{"formula": "OSG network (SiCOH) of composition Si₃₀C₁₀O₅₅H₃₀ with a third as many CH3 groups as silicon atoms", "case": "one HCl molecule, in the limiting constriction of one cell, whose centre lies 1.13 Å from the nearest atom of the undistorted network, shortest contact 1.73 Å for H···O", "xc": "r²SCAN+rVV10", "remark": "the glass is a bond-switching model; the top is approximate, as no saddle converged", "length of the hop over the barrier [Å]": 6.9, "largest net move of an atom of the glass in the hop over the barrier [Å]": 1.6, "barrier of that single hop from its shallower side (at coarser settings) [eV]": 0.46, "barrier of that single hop from its deeper side (at coarser settings) [eV]": 0.80}
{"formula": "low-density a-SiO₂", "case": "one Ar atom, in the ring of 8 Si and 8 O forming one cell's limiting constriction, whose centre lies 2.36 Å from the nearest atom of the undistorted network, shortest contact 2.73 Å for Ar···O", "xc": "r²SCAN+rVV10", "remark": "the glass is a bond-switching model", "length of the hop over the barrier [Å]": 5.2, "largest net move of an atom of the glass in the hop over the barrier [Å]": 0.4, "barrier of that single hop from its shallower side (at coarser settings) [eV]": 0.52, "barrier of that single hop from its deeper side (at coarser settings) [eV]": 0.87}
{"formula": "borophosphosilicate glass with three B and two P to 14 Si (modelled as Si28B6P4O75)", "case": "one CO2 molecule, at one cell's bottleneck, in a ring of 4 Si, 1 B, 2 P and 7 O atoms, centred 1.7 Å from the nearest atom of the undisturbed glass, closest contact C to O 2.40 Å", "xc": "r²SCAN+rVV10", "remark": "the glass is a bond-switching model", "length of the hop over the barrier [Å]": 4.2, "largest net move of an atom of the glass in the hop over the barrier [Å]": 0.9, "barrier of that single hop from its shallower side (at coarser settings) [eV]": 0.31, "barrier of that single hop from its deeper side (at coarser settings) [eV]": 1.38}
{"formula": "H-free amorphous silicon oxycarbide with 9 at.% C (Si₄₂C₁₀O₆₄ model)", "case": "one Cl2 molecule, bottleneck geometry for a single cell: centre to nearest atom of the empty glass 2.88 Å, ring composition 12 Si, 2 C and 10 O, shortest guest–glass separation Cl···O 2.93 Å", "xc": "r²SCAN+rVV10", "remark": "the glass is a bond-switching model; for the intact gas, which may also react with the glass; the top is approximate, as no saddle converged", "length of the hop over the barrier [Å]": 3.1, "largest net move of an atom of the glass in the hop over the barrier [Å]": 0.2, "barrier of that single hop from its shallower side (at coarser settings) [eV]": 0.06, "barrier of that single hop from its deeper side (at coarser settings) [eV]": 0.27}
{"formula": "organosilicate glass (SiCOH) with CH2 as a quarter of its bridges (modelled as Si32C16O48H32)", "case": "one HF molecule, at one cell's bottleneck, in a ring of 9 Si, 1 C and 8 O atoms, centred 2.17 Å from the nearest atom of the undisturbed glass, closest contact H to O 1.57 Å", "xc": "r²SCAN+rVV10", "remark": "the glass is a bond-switching model", "length of the hop over the barrier [Å]": 4.1, "largest net move of an atom of the glass in the hop over the barrier [Å]": 0.1, "barrier of that single hop from its shallower side (at coarser settings) [eV]": 0.47, "barrier of that single hop from its deeper side (at coarser settings) [eV]": 0.47}
{"formula": "hydrogenated a-C containing 36 atom % H (C₉₆H₅₄ supercell)", "case": "one CO molecule, at the diffusion bottleneck of one model cell, within a ring of 23 carbon atoms, centred 1.57 Å from the nearest atom of the undistorted glass, with a closest contact of 2.06 Å between O and H", "xc": "r²SCAN+rVV10", "remark": "the glass is a bond-switching model; for the intact gas, which may also react with the glass", "length of the hop over the barrier [Å]": 7.9, "largest net move of an atom of the glass in the hop over the barrier [Å]": 0.2, "barrier of that single hop from its shallower side (at coarser settings) [eV]": 1.45, "barrier of that single hop from its deeper side (at coarser settings) [eV]": 1.51}
{"formula": "amorphous hydrogenated silicon nitride (SiN:H) with 20 atomic percent hydrogen (simulation cell Si₄₄N₆₂H₂₆)", "case": "one H2O molecule, at the migration bottleneck of one glass model, centred 0.62 Å from the nearest atom before gas insertion, tightest contact 1.40 Å from guest H to host H", "xc": "r²SCAN+rVV10", "remark": "the glass is a bond-switching model; for the intact gas, which may also react with the glass", "length of the hop over the barrier [Å]": 2.8, "largest net move of an atom of the glass in the hop over the barrier [Å]": 1.8, "barrier of that single hop from its shallower side (at coarser settings) [eV]": 0.10, "barrier of that single hop from its deeper side (at coarser settings) [eV]": 2.33}
{"formula": "amorphous SiO₂ containing one OH for every six silicon atoms (simulated as Si₃₆O₇₅H₆)", "case": "one triplet O2 molecule, one supercell's bottleneck, ring window of 10 Si + 10 O atoms, centered 2.28 Å from the nearest atom of the guest-free host, minimum contact distance d(O–O) = 2.58 Å", "xc": "r²SCAN+rVV10", "remark": "the glass is a bond-switching model; the search can miss sites where the gas takes an electron or reacts", "length of the hop over the barrier [Å]": 2.6, "largest net move of an atom of the glass in the hop over the barrier [Å]": 0.7, "barrier of that single hop from its shallower side (at coarser settings) [eV]": 0.10, "barrier of that single hop from its deeper side (at coarser settings) [eV]": 0.22}
{"formula": "phosphosilicate glass (P/Si molar ratio 0.125, simulated as Si₃₂P₄O₇₄)", "case": "one Xe atom, bottleneck geometry for a single cell: centre to nearest atom of the empty glass 2.09 Å, ring composition 11 Si, 1 P and 12 O, shortest guest–glass separation Xe···O 2.76 Å", "xc": "r²SCAN+rVV10", "remark": "the glass is a bond-switching model", "length of the hop over the barrier [Å]": 8.7, "largest net move of an atom of the glass in the hop over the barrier [Å]": 0.3, "barrier of that single hop from its shallower side (at coarser settings) [eV]": 2.18, "barrier of that single hop from its deeper side (at coarser settings) [eV]": 2.41}
{"formula": "organosilicate glass (SiCOH) with one methyl group to each Si (modelled as Si22C22O33H66)", "case": "one CO2 molecule, at one cell's bottleneck, centred 1.25 Å from the nearest atom of the undisturbed glass, closest contact O to H 2.51 Å", "xc": "r²SCAN+rVV10", "remark": "the glass is a bond-switching model; the gas only turns or shifts at the saddle; one of the path's saddles is unconfirmed, so the barrier may be too low", "length of the hop over the barrier [Å]": 0.3, "largest net move of an atom of the glass in the hop over the barrier [Å]": 3.4, "barrier of that single hop from its shallower side (at coarser settings) [eV]": 0.26, "barrier of that single hop from its deeper side (at coarser settings) [eV]": 0.27}
{"formula": "TiO₂ glass", "case": "one Ar atom, in the ring of 5 Ti and 5 O forming one cell's limiting constriction, whose centre lies 1.36 Å from the nearest atom of the undistorted network, shortest contact 2.40 Å for Ar···O", "xc": "r²SCAN+rVV10", "remark": "a learned potential made the glass", "length of the hop over the barrier [Å]": 2.7, "largest net move of an atom of the glass in the hop over the barrier [Å]": 1.3, "barrier of that single hop from its shallower side (at coarser settings) [eV]": 0.45, "barrier of that single hop from its deeper side (at coarser settings) [eV]": 1.16}
{"formula": "a-SiC:H with 42 at.% H (modeled as Si₄₀C₄₄H₆₀)", "case": "one H2O molecule, diffusion bottleneck in a single cell, Si9C9 ring, centred 1.56 Å from the closest atom of the pristine glass, closest contact H···H at 1.46 Å", "xc": "r²SCAN+rVV10", "remark": "the glass is a bond-switching model; a lower path may be missing", "length of the hop over the barrier [Å]": 8.3, "largest net move of an atom of the glass in the hop over the barrier [Å]": 0.1, "barrier of that single hop from its shallower side (at coarser settings) [eV]": 1.39, "barrier of that single hop from its deeper side (at coarser settings) [eV]": 1.57}